Within PBEsol, the silver aluminum platinum fluoride AgAlPt₂F₁₂ (space group P1̄, #2) (remark: doubtful) is found to have an orientationally averaged effective hole mass (harmonic average) of 6.369 m₀.